DFT results

Compound; Symmetry; Case; Functional; Theoretical bandgap [eV]; measured
orthorhombic LaSc₂InN₄; No. 47; -; hybrid DFT (HSE06); 0.9; -
orthorhombic Ta₆NiPt₃; No. 38; +1.5% (100) biaxial strain, out-of-plane dimension fixed; hybrid DFT (HSE06); 0.0; -
NbW; Cmmm; at 10 GPa; hybrid DFT (HSE06); 0.0; -
triclinic Sb₂O₃; No. 2; -; rVV10; 3.0; Sb2O3 (phase not stated): band gap = 4.2 eV